DFT results

[r²SCAN+rVV10] bare Cu(111), Cl atom (bonded to 3 Cu of the surface; one of 2 alike) of reacted CCl4 (split into CCl2 (on Cu) and 2 × Cl (on Cu)), coverage 1.14 per nm² (remark: other products may be lower): minimum adsorbate–substrate bond length d(Cl–Cu) = 2.34 angstrom, longest Cl–Cu bond length to the surface = 2.39 angstrom, vertical offset Δz from the highest non-H atom of the pre-adsorption surface = 1.9 angstrom